First-principles data

crystal; space group; method; calculated band gap [eV]; measured
Al6NiRh3; Amm2; HSE06; 0.0; -
BeTe; F-43m; LDA; 1.8; band gap 2.8 eV (zinc blende, 300 K, indirect, optical reflection)